formula  symmetry  system  theory  remark  result
Co3S4  Fd-3m  +1.6% uniaxial strain along [001]  RPBE  -  electronic DOS in a window of about ±0.4 eV centered on the Fermi energy 0.740 states/eV per atom; energy difference ΔE with respect to the unstrained lattice 1.468 meV/atom; uniaxial stress σ (positive in tension) 2.006 GPa
NiCu$_8$Sb$_3$  #119  [001] axis strained uniaxially by +1%  PBE  -  electronic DOS in a window of about ±0.4 eV centered on the Fermi energy 0.377 states/eV per atom
Ba$_3$Zr$_2$Te$_7$  #139  -  r2SCAN  doubtful  electronic DOS in a window of about ±0.4 eV centered on the Fermi energy 0.140 states/eV per atom
LaPbAlNbO$_6$  #131  -  r2SCAN  -  electronic DOS in a window of about ±0.4 eV centered on the Fermi energy 0.297 states/eV per atom; total energy with respect to the F$\bar{4}$3m-ordered phase 8.395 meV/atom